First-principles data

We ran r²SCAN+rVV10 on a C atom (bonded to 2 H, C and S) of intact adsorbed EtSH on hydroxylated m-ZrO<sub>2</sub>(-111) slab with 4.5 bridge-bonded OH per nm² of surface (coverage 0.75 × 10¹⁴ cm⁻²) (remark: at best metastable, as a reacted form is lower) and found that its internuclear distance of the carbon-hydrogen bond is 1.09 angstrom, its d_C-C is 1.52 angstrom, its internuclear distance of the carbon-sulfur bond is 1.83 angstrom and its height above the topmost non-hydrogen atom of the adsorbate-free surface is 2.0 angstrom. When Si on Hf's site in HfSiO4 (space group I41/amd) (charge 0, Cs symmetry, local vibrational mode: the highest of 4, mostly of atoms other than the defect's Si, in a phonon gap) is calculated with r2SCAN meta-GGA (remark: the structure may be metastable in r2SCAN), the squared amplitude of the normalised mass-weighted eigenvector on a nearby Si atom (2nd largest value among 3 such atoms) is 0.03 and the squared amplitude of the normalized mass-weighted eigenvector on a nearby Si atom (3rd largest value among 3 such atoms) is 0.02. When the gas-phase dissociation GeHMe → GeH + CH3 is calculated with PBE0-D3(BJ)//ωB97X-D3(BJ) (remark: not checked against measurements), the D_0 is 2.65 eV. When the reaction O-H* + SiH3(NiPr2) → O-SiH2(NiPr2)* + H2 (first ligand exchange) on hydroxylated α-cristobalite SiO<sub>2</sub>(101) (single silanols, 4.9 OH/nm²) (simulation box cross-sectional area: 1.63 nm2) is calculated with r²SCAN+rVV10, the H-H distance at the transition state (a bond that the reaction forms) is 1.05 Å, the TS bond length of the new Si-O bond is 1.91 angstrom, the saddle-point distance R(O···H) of the bond broken in the reaction is 1.19 angstrom, the saddle-point distance R(Si···H) of the bond broken in the reaction is 1.66 angstrom and the transition-state ν<sub>imag</sub> (lower bound) is 1177 1/cm. When the reaction Mo(CO)2(NO)* → Mo(CO)(NO)* + CO* on Mo(321) is calculated with optB88-vdW//rev-vdW-DF2 (remark: this method puts whole depositions too far uphill), the energy change of the surface reaction, each species adsorbed on its own is -0.12 eV. When a shorted capacitor of tetragonal (P4mm) KNbO3 (001) between SrO-ended SrIrO3(001) electrodes (17 cation planes thick, ending in NbO2, cubic perovskite SrIrO3 strained to fit the film, abrupt single-domain model, planes counted from the interface that the polarization points away from) is calculated with r²SCAN+rVV10 (remark: not checked against measurements), the average cation Bader charge in cation layer 13 is 2.85 e, the average cation Bader charge in cation layer 14 is 0.83 e, the average cation Bader charge in cation layer 15 is 2.85 e, the average cation Bader charge in cation layer 16 is 0.83 e and the average cation Bader charge in cation layer 17 is 2.80 e. When an O atom (bonded to 3 In at 2.08 to 2.19 Å) in In<sub>2</sub>O<sub>3</sub> with an amorphous structure (defect-free quenched configuration #3) is calculated with LAK on r²SCAN geometries (remark: such values missed their lab check; a learned potential made the glass), the ¹⁷O quadrupolar coupling constant C_Q is 3.94 MHz. When the Σ77 (645)[11-2] symmetric tilt grain boundary in fcc Cu is calculated with r2SCAN meta-GGA, the radius of the largest empty sphere, measured to the nearest atom center is 2.08 angstrom.